BaSr6Ir in C2/c was studied in r²SCAN, where its quadrupole coupling size (Ir) equals 57.4 MHz and its highest NQR line (Ir) equals 31.1 MHz.
Recoil-free γ-ray resonance absorption by gold-197 in Ba5AuZn4 in No. 123 was studied in r²SCAN, where its quadrupole splitting (Au) equals -0.73 mm/s, its field gradient Vzz (Au) equals -6.85 ×10²¹ V/m² and its field gradient's asymmetry (Au) equals 0.00.
Al on Ge's site next to P on Ge's site in α-quartz GeO2 in P3121 was studied in HSE (remark: shallow levels aren't counted), where its highest stable charge equals 1 e and its lowest stable charge equals 0 e.
Within HSE06+SOC, electrons in Ca2MgBiSb in Cmc21 is found to have a highest power factor over relaxation time (with a coefficient of at least 100 microvolt per K, 900 K) of 18 ×10¹⁰ W/(m K² s).